Calculated properties

Crystal	Space group	Case	Theory	Remark	Result
SiC	P6_3mc	Sn_Si at the Si core of the basal-plane 30° Shockley partial dislocation, 4H polytype, Burgers vector 1/3⟨1-100⟩, line along ⟨11-20⟩, glide plane (0001), core structure: glide set, with its core atoms paired along the line, one defect per 12.3 Å of line	dielectric-dependent r²SCAN hybrid on r²SCAN geometries	the same calculation in r2SCAN missed its lab check in Si	defect–dislocation interaction energy at defect charge q = 0, with attraction counted as positive 0.63 eV
Si	Fd-3m	Fe on Si's site at the perfect screw dislocation, Burgers vector 1/2⟨110⟩, line along ⟨110⟩, core structure: glide set, reconstructed with a double period, one defect per 15.4 Å of line	DFT (r2SCAN)	this method missed its lab check	binding energy to the dislocation (positive = attractive) for a mid-gap Fermi level, charge state 0 at the core and -1 in the bulk 1.35 eV; defect–dislocation interaction energy at defect charge q = 0, with attraction counted as positive 1.39 eV; defect–dislocation interaction energy at defect charge q = -1, with attraction counted as positive 1.15 eV
gallium arsenide GaAs	F-43m	silicon on the arsenic sublattice at the Ga-core 90° Shockley partial dislocation, Burgers vector 1/6⟨112⟩, line along ⟨110⟩, glide plane (111), core structure: glide set, with the double-period reconstruction, one defect per 16.0 Å of line	HSE06 on r²SCAN geometries	the same calculation in r2SCAN missed its lab check in Si; includes the potential of a charged line, which depends on the cell	Eb to the dislocation (Eb > 0 attractive), EF − E_VBM = 0.45 eV 0.60 eV; Eb to the dislocation (Eb > 0 attractive), EF − E_VBM = 1.19 eV 0.02 eV
Mo	Im-3m	substitutional Sb (Mo site) at the 1/2⟨111⟩ dislocation of edge character, slip vector 1/2⟨111⟩ on (110), line sense along ⟨112⟩, one defect per 7.7 Å of dislocation length	r²SCAN on PBEsol geometries	this method missed its lab check in other metals	Eb to the dislocation, positive if attractive 1.22 eV